DFT results

Compound	Space group	Case	Functional	Remark	Substitution energy [eV]
Al4InP3Sb2	Cm, #8	phosphorus-site carbon (site 3 of 3), substitution level 1/9	DFT (PBEsol)	-	1.93
ZrNb2CN2	P-3m1	Pb substituting for Zr, 1 in 4	DFT (r2SCAN)	-	6.61
gittinsite (ZrCaSi2O7)	-	silicon-site germanium, substitution level 1/6	vdW-DF3-opt2	doubtful: it includes the strain energy of another functional's geometry	3.75
ZrPbK2Te4	P2/m, #10	zirconium-site lutetium, substitution level 1/4	DFT (PBEsol)	doubtful	-0.71
K5HBr4	I4/mmm, #139	potassium-site cesium (next to 6 Br), substitution level 1/15	SevenNet-l3i5 (machine-learned potential)	-	0.15
Al2TaHf3C2	P3m1, #156	hafnium-site scandium (site 2 of 3), substitution level 1/12	DFT (r2SCAN)	-	0.48
AgNCO	P2_1/m, #11	carbon-site selenium, substitution level 1/8	SevenNet-l3i5 (machine-learned potential)	doubtful: it includes the strain energy of another functional's geometry	2.40
chalcopyrite silver aluminium diselenide	-	selenium-site carbon, substitution level 1/16	BEEF-vdW	doubtful: it includes the strain energy of another functional's geometry	4.41
Sc6O5	C2/m, #12	oxygen-site nitrogen (site 3 of 3), substitution level 1/15	DFT (PBEsol)	-	1.58
Mo3Ta	P4/nmm, #129	tantalum-site tungsten, substitution level 1/8	hybrid DFT (HSE06)	-	0.64
NaCl-type indium monoarsenide	-	indium-site tungsten, substitution level 1/16	DFT (PBEsol)	doubtful	0.92
Cd2P3I	C2/c, #15	iodine-site bromine, substitution level 1/6	BEEF-vdW	-	-0.46
stannite HgCu2GeS4	-	mercury-site vanadium, substitution level 1/5	SOGGA	doubtful: it includes the strain energy of another functional's geometry	-0.11
wurtzite CdTe	P63mc	Be substituting for Cd, 1 in 18	DFT (PBEsol)	-	0.35
Zn6Cd2S5Te3	P3m1, #156	zinc-site aluminum (site 5 of 6), substitution level 1/18	BEEF-vdW	doubtful: it includes the strain energy of another functional's geometry	0.59
MoB	C2/c	Ru substituting for Mo, 1 in 14	AM05	doubtful: it includes the strain energy of another functional's geometry	0.94
C-type lutetium disilicate	-	silicon-site lithium, substitution level 1/6	DFT (PBEsol)	-	10.69
ZnCu2Au	Pmm2, #25	zinc-site gallium, substitution level 1/8	hybrid DFT (HSE06)	-	0.05
HgGa4Sb4Se	Cm	Sn substituting for Sb (site 4 of 4), 1 in 12	SCAN+rVV10	doubtful: it includes the strain energy of another functional's geometry	0.57
InZr2N MAX phase	-	zirconium-site sodium, substitution level 1/16	r2SCAN+SOC	doubtful: it includes the strain energy of another functional's geometry	2.00
hafnium(IV) sulfide (HfS2)	-	sulfur-site selenium in a sheet, substitution level 1/24	DFT (r2SCAN)	-	0.41
TiZnSiO5	Cc, #9	zinc-site aluminum, substitution level 1/4	GAM	doubtful: it includes the strain energy of another functional's geometry	-1.06
CaV2O6	C2/m	Nb substituting for V, 1 in 6	hybrid DFT (HSE06)	doubtful: it includes the strain energy of another functional's geometry	-1.00
AcNa2SbTe4	P2/m, #10	tellurium-site bromine (next to 1 Ac, 3 Na and 2 Sb), substitution level 1/16	PET-OMat-S (machine-learned potential)	-	-1.13